Computed values

HfGeO4 (space group I-4m2) was studied in r2SCAN (remark: doubtful: it includes the strain energy of another functional's geometry), where its formation energy equals -2.7 eV per atom.